Computed values

Zn4ZrTi3N8 (space group Cm, #8); r2SCANh; cell volume per atom: 11.0 Å3/atom
TaOBr3 (space group P21/m, #11); DFT-PBEsol; shear modulus: 7 GPa; tensile modulus: 18 GPa
NaLiSi12C12 (space group P3m1, #156); DFT-r2SCAN; calculated energy gap: 0.65 eV
Ti3O2NF3 (space group Cmmm, #65); DFT-r2SCAN; spectral width of the transparent region above the lowest plasmon frequency: 0.78 eV; hyperbolic bandwidth: 0.61 eV; chroma √(a*² + b*²): 31; lightness in CIE L*a*b* colour space: 57; red–green coordinate a*: 12; CIELAB yellow-blue coordinate b*: 29